First-principles data

The Ga_In (q = 0) defect (site 1 of 3) in indium gallium phosphide (InGaP₂) (Pm) (24 atoms/cell) was studied in PBEsol, where its average nearest-neighbor outward relaxation at the defect site equals -0.120 Å and its max. displacement of host atoms equals 0.157 Å. The V_Nb (q = 0) defect (site 2 of 2) in niobium tungsten chromium nitride (Nb₂WCrN₂) (P4mm) (24 atoms/cell) was studied in PBE, where its average nearest-neighbor outward relaxation at the defect site equals 0.052 Å and its max. displacement of host atoms equals 0.083 Å.